Within harmonic transition-state theory on RPBE//rev-vdW-DF2, the reaction N2H4* → NH2NH* + H* on Ir(211) precovered with 12.8 F per nm² (1.09 nm² cell) (remark: the layer rearranges into a higher form than its reference, and a lower one may exist) is found to have a log10 k_fwd (s⁻¹) at 200 °C of -3.3, a log10 k_fwd (s⁻¹) at 300 °C of -0.4 and a log10 k_fwd (s⁻¹) at 400 °C of 1.6.
Within harmonic transition-state theory on r²SCAN+rVV10//rev-vdW-DF2, the reaction MoH2Cp2* → MoH2(cyclo[CCHCHCHCH])(Cp)* + H* on Si-terminated tetragonal MoSi2(112) precovered with 19.4 Mo per nm² (1.65 nm² cell) (remark: the same calculation in rev-vdW-DF2 missed its lab check on clean surfaces' barriers; an adsorbate's ring lies on the surface, and has nearly left its metal; an adsorbed state may be short-lived; may be too fast, as any rise to the separated fragments isn't counted) is found to have a log10 k_fwd (s⁻¹) at 200 °C of 9.5, a log10 k_fwd (s⁻¹) at 300 °C of 10.1 and a log10 k_fwd (s⁻¹) at 400 °C of 10.4.